Crystal  Symmetry  Case  Theory  Remark  Result
Zn-O bond cleavage in Zn(OH)(H2O)2-OIn(OH)2(H2O) (a cluster model for In, Ga, Zn or Sn oxides such as IGZO or ITO) by aqueous H3PO4  -  microsolvated by 3 extra waters, 1 mol/L etchant, metal binds the entering ligand first  r2SCAN-D4/SMD//B3LYP-D4  this method missed its lab check; the metal has fewer neighbors than in many solids, so may react far more easily than its film; the metal may hold too few waters; ωB97M-V's barriers on metals are below measured ones; forms with a further bridge, which can be much lower, were left out  ΔG‡(25 °C, largest rise from reactants or any earlier minimum) 32.0 kJ mol⁻¹; log10 k (Eyring, per bond, k in s⁻¹, 25 °C, 1 M etchant) 7.2
α-Al2O3 (0001) (hydroxylated, bridging OH: 15.3 nm⁻²)  -  Hf atom (in C12H27HfO3; bonded to 3 O, and to 3 O of the surface) of the adsorbed product of the step O-H* + Hf(OtBu)4 → O-Hf(OtBu)3* + tBuOH, adsorbate coverage of 0.73 per nm²  r2SCAN+rVV10  the product may have lower forms  length of the shortest hafnium–oxygen bond 1.94 Å; length of the longest hafnium–oxygen bond 2.01 Å; distance from Hf to the nearest surface O atom 2.07 Å; largest Hf(adsorbate)–O(surface) bond distance 2.33 Å; vertical offset Δz from the highest non-H atom of the pre-adsorption surface 1.7 Å
Co substitution for Al at the (101)[010] symmetric tilt GB in CuAl2 (θ phase)  -  areal solute density 1/0.92 nm⁻²  PBEsol  not checked against measurements; a lower structure of the clean boundary exists  effect of solute on work of separation, per solute atom, Rice-Wang (positive = cohesion-enhancing, negative = embrittling), ground-state solute site on either fracture surface 0.80 eV
a single Mo adatom on Al(110)  -  -  r2SCAN+rVV10  -  dTS(ad–Al), shortest, lowest-barrier hop 2.46 Å; transition-state height above the clean surface's topmost atom, for the lowest-barrier hop 0.57 Å; magnitude of the adatom's Hirshfeld magnetic moment (spin only) at the easiest hop's transition state 0.51 μB
Mo(110), with half a layer of O in threefold hollows (2×1)  -  Cl atom (bonded to Al) of intact adsorbed AlCl3, coverage 0.89 per nm²  r2SCAN ΔSCF on r2SCAN+rVV10 geometries  not checked against measurements; at best metastable, as a reacted form is lower  Cl 2p3/2 binding energy plus the adsorbate-free surface's work function minus the 2p3/2 binding energy of Cl bonded to Al in gaseous AlCl3 -1.89 eV; Cl 2p3/2 binding-energy shift excluding final-state relaxation, relative to Cl bound to Al in gaseous AlCl3 and aligned to the vacuum level by adding the adsorbate-free work function -0.39 eV; Cl 2p3/2 BE shift due to final-state effects, referenced to Cl bound to Al in AlCl3 vapor (WF of the adsorbate-free surface added to the BE) -1.50 eV
clean Ru(0001)  -  reaction Ru(EtCp)(NC4H4) → Ru(EtCp)* + NC4H4* (Ru(EtCp)(NC4H4) = (ethylcyclopentadienyl)(pyrrolyl)ruthenium) at a full inhibitor layer of bis(dimethylamino)dimethylsilane (bound by SiMe2(NMe2)2 → SiC6H17N2* + ½ H2; 1.9 per nm²), less one molecule per cell,, cell footprint 1.57 nm², gas pressure set to 10 Pa  transition-state theory on rev-vdW-DF2//r2SCAN+rVV10  not checked against measurements; an unconfirmed saddle; with estimated vibrations  activation energy of the reaction from the adsorbed state, from the local Arrhenius slope at 250 °C 1.34 eV; log k (base 10, k in s⁻¹) for the surface reaction from the adsorbed state at 250 °C 0.2; log10 of the reverse rate constant in s⁻¹ at 250 °C -8.9; log10 γ (γ = reaction probability per collision) at 250 °C -5.1
perovskite SrTiO3  -  (001) film clamped to the lattice of SrMoO3, space group Ima2, pseudocubic axes a ≤ b, single domain at 0 K and fixed strain  LDA  the same calculation in r2SCAN+rVV10 missed its lab check; the cell is polar, so this may be a frozen ferroelectric's response; omits the quantum motion that keeps real SrTiO3 non-polar  through-thickness large-signal dielectric constant κ for a ±1 MV/cm field swing 98.2; induced out-of-plane polarisation at a field of 1 MV/cm 8.61 μC cm⁻²; energy density ∫E dP on charging to 1 MV/cm along the surface normal 4.14 J/cm³
gaseous TaCl5(PH3)  -  name: pentachloro(phosphine)tantalum  ωB97X-D3(BJ)  -  min. Ta-Cl distance (centre to ligand) 2.272 Å; max. central atom-ligand distance d(Ta-Cl) 2.336 Å; internuclear separation R(Ta–P) 2.662 Å; smallest angle between two Ta–Cl bonds at the same Ta atom 88 °; θ_max(Cl–Ta–Cl) 162 °; smallest angle subtended at tantalum by its chlorine and phosphorus neighbours 78 °
2H-MoTe2  -  In replacing Mo  r2SCAN+rVV10  -  dNN(In–Te) at q = +1 2.84 Å; displacement of In from the lattice site in charge state +1 0.30 Å; dNN(In–Te) at q = -2 2.85 Å; displacement of In from the lattice site in charge state -2 0.12 Å
cubic W  Im-3m  substitutional Cl dopant  RPBE + defect scattering theory  spin-orbit coupling would change it  dρ_0/dc (c → 0) 10.7 μΩ cm per at.%
Sr/Si co-substituted wurtzite GaN with cation-site fractions of 8.33% Sr and 8.33% Si  -  fully relaxed Ga40Sr4Si4N48 supercell, one special quasi-random structure  r2SCAN+rVV10  -  Bader charge of Ga (average) 1.65 e; Bader charge of Sr (average) 1.44 e; Bader charge of Si (average) 3.12 e; Bader charge of N (average) -1.75 e
diamond cubic Si  -  substitutional Tc dopant, charge 0, spin 1/2, about D2d symmetry, nucleus: Si with 4 Si at 2.36 Å, 7.69 Å from the atom with the most spin, mean of 4 alike  r2SCAN on HSE06 geometries  -  net spin within the atom's Voronoi cell 0.003 electrons
cubic InP  F-43m  [211] tensile deformation with full transverse and shear relaxation  r²SCAN  -  transverse strain along [01-1] at 15% tensile strain -3.4 %; transverse strain along [01-1] at 17.5% tensile strain -3.6 %; transverse strain along [01-1] at 20% tensile strain -3.7 %; transverse strain along [01-1] at 21.2% tensile strain -3.7 %; transverse strain along [01-1] at 22.5% tensile strain -3.4 %
cubic Nb  Im-3m  pure shear stress on the (001) plane in the [100] direction  r²SCAN  the structure may change to another form before the highest stress  τ_true at shear strain γ = 4.4% 0.34 GPa; τ_true at shear strain γ = 5.2% 0.30 GPa; τ_true at shear strain γ = 6.1% 0.31 GPa; τ_true at shear strain γ = 7% 0.45 GPa; τ_true at shear strain γ = 10.5% 1.91 GPa; τ_true at shear strain γ = 14% 3.82 GPa
gas-phase reaction WCl5 + Si(CH3)(OSiH3)3 → W(CH3)Cl4 + SiCl(OSiH3)3  -  second reactant: a molecular model of a methyl; surface modeled: a low-k organosilicate  PW6B95-D3(BJ)//ωB97X-D3(BJ)  not checked against measurements; strong spin-orbit coupling is left out  heat of reaction ΔH at 298 K 7.1 kJ mol⁻¹
orthorhombic Pd3B  Pnma  relaxed using the r2SCAN functional, c the shortest axis and b the longest  LAK  -  specific Sharvin conductance, (001) plane 0.611 ×10¹⁵ S/m²; specific Sharvin conductance, (100) plane 0.461 ×10¹⁵ S/m²; specific Sharvin conductance, (010) plane 0.615 ×10¹⁵ S/m²; specific Sharvin conductance, (110) plane 0.532 ×10¹⁵ S/m²; specific Sharvin conductance, (101) plane 0.559 ×10¹⁵ S/m²; specific Sharvin conductance, (011) plane 0.629 ×10¹⁵ S/m²